DFT results

formula, space group, case, functional, result
TiAg2In, "P4mm, tetragonal", -, r2SCAN meta-GGA, basal-plane ρλ 12.84 10⁻¹⁶ Ω m²; out-of-plane (c-axis) ρλ product 12.67 10⁻¹⁶ Ω m²
BaScNi2Si2, "P4mm, tetragonal", -, DFT (PBEsol), basal-plane ρλ 11.64 10⁻¹⁶ Ω m²; out-of-plane (c-axis) ρλ product 55.95 10⁻¹⁶ Ω m²; isotropic Poisson ratio (VRH) 0.266; aggregate compressional wave velocity VP 4.163 km s⁻¹; S-wave velocity of the polycrystalline material 2.350 km s⁻¹; elastic Debye temperature θD 289.3 K
Ag, -, uniaxial [111] strain of +1.6%, AM05, basal-plane ρλ 8.377 10⁻¹⁶ Ω m²; out-of-plane (c-axis) ρλ product 8.491 10⁻¹⁶ Ω m²; ΔE vs. the undeformed cell 1.693 meV per atom; longitudinal stress in uniaxial tension (+) or compression (−) 2.380 GPa
W, -, uniaxial [111] strain of -0.5%, r2SCAN+rVV10, basal-plane ρλ 8.621 10⁻¹⁶ Ω m²; out-of-plane (c-axis) ρλ product 8.625 10⁻¹⁶ Ω m²; ΔE vs. the undeformed cell 0.340 meV per atom; longitudinal stress in uniaxial tension (+) or compression (−) -1.631 GPa
AgLa2, "P4/mmm, tetragonal", -, DFT (PBEsol), basal-plane ρλ 10.37 10⁻¹⁶ Ω m²; out-of-plane (c-axis) ρλ product 20.27 10⁻¹⁶ Ω m²; isotropic Poisson ratio (VRH) 0.325; aggregate compressional wave velocity VP 2.787 km s⁻¹; S-wave velocity of the polycrystalline material 1.420 km s⁻¹; elastic Debye temperature θD 154.4 K
Zr3In2Si, "P4/mmm, tetragonal", -, DFT (PBEsol), basal-plane ρλ 11.01 10⁻¹⁶ Ω m²; out-of-plane (c-axis) ρλ product 52.53 10⁻¹⁶ Ω m²; isotropic Poisson ratio (VRH) 0.379; aggregate compressional wave velocity VP 4.501 km s⁻¹; S-wave velocity of the polycrystalline material 1.988 km s⁻¹; elastic Debye temperature θD 246.5 K
GaSbAs2, "R-3m, rhombohedral", -, SOGGA, basal-plane ρλ 10.01 10⁻¹⁶ Ω m²; out-of-plane (c-axis) ρλ product 9.035 10⁻¹⁶ Ω m²
ZrTiN2, P4/mmm, -, DFT (PBEsol), basal-plane ρλ 6.464 10⁻¹⁶ Ω m²; out-of-plane (c-axis) ρλ product 6.227 10⁻¹⁶ Ω m²; energy per atom referenced to the P-6m2 structure -47.92 meV per atom
BaCuAl3, "I4mm, tetragonal", -, DFT (PBEsol), basal-plane ρλ 11.34 10⁻¹⁶ Ω m²; out-of-plane (c-axis) ρλ product 19.40 10⁻¹⁶ Ω m²; isotropic Poisson ratio (VRH) 0.254; aggregate compressional wave velocity VP 5.021 km s⁻¹; S-wave velocity of the polycrystalline material 2.884 km s⁻¹; elastic Debye temperature θD 344.1 K
CaHfNi2, "P4/mmm, tetragonal", -, r2SCAN meta-GGA, basal-plane ρλ 10.95 10⁻¹⁶ Ω m²; out-of-plane (c-axis) ρλ product 14.78 10⁻¹⁶ Ω m²
ZrRuPdSi2, "I-4m2, tetragonal", -, DFT (PBEsol), basal-plane ρλ 15.54 10⁻¹⁶ Ω m²; out-of-plane (c-axis) ρλ product 8.815 10⁻¹⁶ Ω m²; isotropic Poisson ratio (VRH) 0.295; aggregate compressional wave velocity VP 6.433 km s⁻¹; S-wave velocity of the polycrystalline material 3.468 km s⁻¹; elastic Debye temperature θD 464.7 K
MoNiAl2, "P4mm, tetragonal", -, r2SCAN meta-GGA, basal-plane ρλ 10.27 10⁻¹⁶ Ω m²; out-of-plane (c-axis) ρλ product 16.68 10⁻¹⁶ Ω m²
La2Zn2I, "P-6m2, hexagonal", -, DFT (PBEsol), basal-plane ρλ 20.13 10⁻¹⁶ Ω m²; out-of-plane (c-axis) ρλ product 15.50 10⁻¹⁶ Ω m²; isotropic Poisson ratio (VRH) 0.250; aggregate compressional wave velocity VP 3.784 km s⁻¹; S-wave velocity of the polycrystalline material 2.184 km s⁻¹; elastic Debye temperature θD 240.3 K
PdSe, "P4_2/mmc, tetragonal", P = 3 GPa, DFT (PBEsol), basal-plane ρλ 77.29 10⁻¹⁶ Ω m²; out-of-plane (c-axis) ρλ product 39.12 10⁻¹⁶ Ω m²
La2NiCuC, P4/mmm, on the lattice of La2NiZnC, r2SCAN meta-GGA, basal-plane ρλ 17.53 10⁻¹⁶ Ω m²; out-of-plane (c-axis) ρλ product 7.287 10⁻¹⁶ Ω m²
YCo2BGe, "I4mm, tetragonal", -, DFT (PBEsol), basal-plane ρλ 18.21 10⁻¹⁶ Ω m²; out-of-plane (c-axis) ρλ product 6.728 10⁻¹⁶ Ω m²; isotropic Poisson ratio (VRH) 0.222; aggregate compressional wave velocity VP 6.126 km s⁻¹; S-wave velocity of the polycrystalline material 3.662 km s⁻¹; elastic Debye temperature θD 512.2 K
Zr3AuZn2, "P4mm, tetragonal", -, DFT (PBEsol), basal-plane ρλ 18.08 10⁻¹⁶ Ω m²; out-of-plane (c-axis) ρλ product 63.16 10⁻¹⁶ Ω m²; isotropic Poisson ratio (VRH) 0.352; aggregate compressional wave velocity VP 4.418 km s⁻¹; S-wave velocity of the polycrystalline material 2.113 km s⁻¹; elastic Debye temperature θD 267.3 K
BaPt2In, "R-3m, rhombohedral", -, DFT (PBEsol), basal-plane ρλ 12.68 10⁻¹⁶ Ω m²; isotropic Poisson ratio (VRH) 0.308; aggregate compressional wave velocity VP 3.062 km s⁻¹; S-wave velocity of the polycrystalline material 1.613 km s⁻¹; elastic Debye temperature θD 183.3 K
ZrNbC2, R-3m, -, r2SCAN meta-GGA, basal-plane ρλ 11.31 10⁻¹⁶ Ω m²; out-of-plane (c-axis) ρλ product 10.15 10⁻¹⁶ Ω m²
Cd2PtAg, "P4/mmm, tetragonal", keeping the Mg2PtAg lattice, DFT (PBEsol), basal-plane ρλ 8.879 10⁻¹⁶ Ω m²; out-of-plane (c-axis) ρλ product 11.91 10⁻¹⁶ Ω m²
HfTaZn2, "P4/mmm, tetragonal", -, r2SCAN meta-GGA, basal-plane ρλ 9.060 10⁻¹⁶ Ω m²; out-of-plane (c-axis) ρλ product 23.62 10⁻¹⁶ Ω m²
Mg3AuAg2, "P4/mmm, tetragonal", -, DFT (PBEsol), basal-plane ρλ 9.634 10⁻¹⁶ Ω m²; out-of-plane (c-axis) ρλ product 10.62 10⁻¹⁶ Ω m²; isotropic Poisson ratio (VRH) 0.305; aggregate compressional wave velocity VP 4.053 km s⁻¹; S-wave velocity of the polycrystalline material 2.148 km s⁻¹; elastic Debye temperature θD 275.1 K
CaPtP, "P-6m2, hexagonal", -, DFT (PBEsol), basal-plane ρλ 10.08 10⁻¹⁶ Ω m²; out-of-plane (c-axis) ρλ product 33.45 10⁻¹⁶ Ω m²
Pd2AgSn2, P3m1, -, DFT (PBEsol), basal-plane ρλ 13.30 10⁻¹⁶ Ω m²; out-of-plane (c-axis) ρλ product 22.88 10⁻¹⁶ Ω m²; isotropic Poisson ratio (VRH) 0.369; aggregate compressional wave velocity VP 4.103 km s⁻¹; S-wave velocity of the polycrystalline material 1.872 km s⁻¹; elastic Debye temperature θD 235.2 K